Computed values

r2SCAN molecular dynamics predicts that the recoil ejection of SiH from the surface of hydrogen-terminated silicon (110) surface with one H on each topmost atom (kick 25° from the outward normal at a random open azimuth to the group SiH as a whole, which has 3 Si-Si bonds to the surface and whose Si lies 1.22 Å below the highest atom, 1.25 nm² cell at 0 K, one trajectory after a recoil of 11.61 eV) has a surface-normal KE of SiH at 66.26 fs of 1.74 eV, a surface-normal KE of SiH at 81.82 fs of 1.35 eV and a surface-normal KE of SiH at 100.91 fs of 0.92 eV.

r2SCAN molecular dynamics gives the recoil ejection of SiH from the surface of H-covered Si0.5Ge0.5(100)(2×1) (two H per dimer, one on each atom) (one run with SiH recoiling as a unit at an initial 8.318 eV along the outward normal, bound to the surface by 3 Si–Ge bonds, its Si starting 1.47 Å below the uppermost atom, 1.22 nm² supercell at 0 K) a surface-normal KE of SiH at 86.1 fs of 0.97 eV, a surface-normal KE of SiH at 107.34 fs of 0.56 eV and a surface-normal KE of SiH at 138.43 fs of 0.34 eV.